{"formula": "PbMn₂O₃", "sg": "C2/c", "xc": "r2SCAN+U", "largest local moment [μ_B]": 3.92, "magnetic polarization J [T]": 0.00, "energy advantage of parallel spin alignment over the best alternative arrangement [meV per magnetic atom]": -97}
{"formula": "gadolinium ferrite (GdFeO₃)", "sg": "Pnma", "xc": "DFT (PBE)", "largest local moment [μ_B]": 6.79, "magnetic polarization J [T]": 0.00, "energy advantage of parallel spin alignment over the best alternative arrangement [meV per magnetic atom]": -92, "experimental value": "saturation magnetisation = 0.0094 T (weak ferromagnetism of canted antiferromagnet)"}